1. film of rhombohedral Ga<sub>2</sub>O<sub>3</sub>(01-12) on trigonal BaSb<sub>2</sub>O<sub>6</sub>(10-11): r2SCAN+rVV10 with HSE06 band edges hole barrier from Ga<sub>2</sub>O<sub>3</sub> into BaSb<sub>2</sub>O<sub>6</sub> 0.320 eV, electron barrier from BaSb<sub>2</sub>O<sub>6</sub> into Ga<sub>2</sub>O<sub>3</sub> 0.0895 eV
2. ferroelectric orthorhombic ZrO<sub>2</sub>(110)/cubic CdS(110) junction: r2SCAN+rVV10 W<sub>sep</sub> 0.893 J/m2, shortest distance across the interface 2.17 Å, interface dipole potential step ΔV -1.03 eV